barium metaplumbate (BaPbO3) [R3m, #160]; DFT (PBEsol); calculated energy gap: 0.00 eV